DFT results

crystal & space group & method & mean electron effective mass [electron masses] \\
\hline
RbTlV2Cl8 & R-3 & r2SCAN+U+rVV10 & 15.00 \\
barium lutetium tungsten oxide (Ba$_6$Lu$_2$W$_3$O$_{18}$) & #166 & r2SCAN meta-GGA & 1.90 \\
gallium chromium vanadium oxide (Ga$_2$CrVO$_6$) & #146 & r2SCAN+U & 7.20 \\
cesium cerium tin bromide (CsCeSn$_2$Br$_8$) & #2 & r2SCAN+U & 25.00 \\
Zn$_2$OS & #122 & r2SCAN meta-GGA & 0.20 \\
2H-niobium disulfide & - & r2SCAN+rVV10 & 2.60 \\
C10H9AuBrNS & P-1 & r2SCAN+rVV10 & 3.60 \\
rubidium sodium americium chloride (Rb$_2$NaAmCl$_6$) & #12 & r2SCAN+rVV10 & 27.00 \\
Ac(NO3)2Br & C2/c & r2SCAN meta-GGA & 14.00 \\
Li6CoO4 & P42/nmc & r2SCAN+U & 3.40 \\
Ba$_2$GeS$_4$ & #11 & r2SCAN+rVV10 & 0.84 \\
thallium calcium cerium selenide (Tl$_2$CaCeSe$_4$) & #10 & r2SCAN+rVV10 & 22.00 \\